Q: What does r2SCAN meta-GGA give for monoclinic AgBiO2 (space group #11) (remark: without LO-TO splitting)?
A: The highest zone-center phonon frequency is 573 cm-1.

Q: What does r2SCAN meta-GGA give for monoclinic K2Ti2O5 (potassium dititanate) (space group #12) (remark: without LO-TO splitting)?
A: The highest zone-center phonon frequency is 907 cm-1.